Simulation summary

| formula | case | functional | remark | lower limit of log10 of the uptake rate on TiN(100) over that on Al2O3 (150 °C) | upper limit of log10 of the uptake rate on TiN(100) over that on Al2O3 (150 °C) |
|---|---|---|---|---|---|
| bare TiN(100) versus amorphous Al2O3 with 7.2 OH per nm² | initial uptake of bis(cyclopentadienyl)dihydridomolybdenum after the inhibitor aniline (100 Pa; a layer with a one-molecule gap in each cell wherever it stays), precursor at 10 Pa | transition-state theory on optB88-vdW//r2SCAN+rVV10 (no better than guessing on published processes) | r2SCAN+rVV10 missed its lab check on sticking probabilities; first steps on ideal surfaces, not a film's selectivity; one patch of a glass that a learned potential made; the limits are for a further step that takes 1 s or no time; the slab has a lower form; this approach missed its lab check on selectivity; uptake on TiN(100) is rough | -39.3 | -30.9 |